DFT results

According to EV93, K2AgAuSe2 in C2/m (remark: doubtful: the result may have an error that comes from the set-up or the analysis) has a conduction-band effective mass of 0.60 m₀.

At the PBEsol level, triclinic CaGe2O5 shows a conduction-band effective mass of 0.34 m₀.

At the rVV10 level, rhombohedral C4Br6 in R-3m (at 4.5 GPa) shows a conduction-band effective mass of 0.81 m₀.

According to TASK, rhombohedral Li3MoO3H3 in R3 (remark: doubtful) has a conduction-band effective mass of 4.05 m₀.

According to SOGGA, trigonal RaAs2O6 in P-31m (+1.6% uniaxial strain along [1-100]) has a conduction-band effective mass of 0.40 m₀.

At the r²SCAN+D3(BJ) level, triclinic HfSnMo2O10 in P-1 shows a conduction-band effective mass of 1.74 m₀.

At the LDA level, monoclinic silver(I) carbonate (+1% uniaxial strain along [001]) shows a conduction-band effective mass of 0.77 m₀.

At the r2SCAN level, Li4CuCl5 in R3m shows a conduction-band effective mass of 0.51 m₀.

According to r2SCAN, MgPbZn2Se2S2 in Cm has a conduction-band effective mass of 0.27 m₀.

According to PBEsol, triclinic magnesium pyrovanadate in P-1 (-3% biaxial strain in the (001) plane) (remark: doubtful) has a conduction-band effective mass of 4.43 m₀.

At the PBEsol level, orthorhombic CsRbAu2SSe in Amm2 shows a conduction-band effective mass of 0.25 m₀.

According to r²SCAN+D3(BJ), rhombohedral carbon oxysulfide in R3m (+2% biaxial strain in the (10-10) plane) has a conduction-band effective mass of 1.73 m₀.